r2SCAN predicts that a Zn atom (bonded to 4 O; 3.38 Å from the defect) at an O vacancy holding one H (charge +1; as H on metal; the missing O was bonded to 4 Zn; nearest metals Zn at 1.8 Å, Zn at 1.8 Å, Zn at 2.0 Å, Zn at 2.4 Å and Zn at 3.1 Å) in amorphous ternary oxide containing indium and zinc in a mole ratio of 1 to 2 (remark: not checked against measurements; a learned potential made the glass; without the cell's charged background, about 0.2 eV higher per unit of positive charge; with the core hole its sign may differ) has an initial-state Zn 1s binding-energy shift (relative to its element's mean in the defect-free film) of -0.23 eV and an initial-state Zn 1s binding-energy shift (relative to the same atom without the defect) of 0.04 eV.
r2SCAN gives a Zn atom (bonded to 4 O; 3.65 Å from the defect) at an O vacancy holding one H (charge +1; as H on metal; the missing O was bonded to 1 In and 2 Zn; nearest metals Zn at 1.8 Å, In at 2.0 Å, Zn at 2.6 Å, Zn at 3.4 Å and Zn at 3.4 Å) in amorphous In-Ga-Zn oxide (In:Ga:Zn = 2:1:3) (remark: not checked against measurements; a learned potential made the glass; without the cell's charged background, about 0.2 eV higher per unit of positive charge; with the core hole its sign may differ) an initial-state Zn 1s binding-energy shift (relative to its element's mean in the defect-free film) of -0.14 eV and an initial-state Zn 1s binding-energy shift (relative to the same atom without the defect) of -0.03 eV.
r2SCAN gives a Zn atom (bonded to 4 O; 3.74 Å from the defect) at interstitial H (charge -1; as a hydroxyl; nearest metals Zn at 2.4 Å, Zn at 2.4 Å, Zn at 2.6 Å, Zn at 2.7 Å and Zn at 3.2 Å) in amorphous ternary oxide containing gallium and zinc in a mole ratio of 1 to 1 (remark: not checked against measurements; a learned potential made the glass; metals trap two of the electrons; includes a lasting rearrangement of the glass; without the cell's charged background, about 0.2 eV higher per unit of positive charge; with the core hole its sign may differ) an initial-state Zn 1s binding-energy shift (relative to its element's mean in the defect-free film) of -0.30 eV and an initial-state Zn 1s binding-energy shift (relative to the same atom without the defect) of 0.27 eV.
r2SCAN gives a Zn atom (bonded to 4 O; 3.46 Å from the defect) at interstitial H (charge -1; as a hydroxyl; nearest metals Ga at 2.4 Å, Zn at 2.6 Å, Zn at 2.7 Å, Zn at 2.8 Å and Zn at 2.8 Å) in amorphous ternary oxide containing gallium and zinc in a mole ratio of 1 to 5 (remark: not checked against measurements; a learned potential made the glass; metals trap two of the electrons, and in HSE06 such forms are almost never as stable as charge +1; includes a lasting rearrangement of the glass; without the cell's charged background, about 0.2 eV higher per unit of positive charge; with the core hole its sign may differ) an initial-state Zn 1s binding-energy shift (relative to its element's mean in the defect-free film) of -0.15 eV and an initial-state Zn 1s binding-energy shift (relative to the same atom without the defect) of 0.09 eV.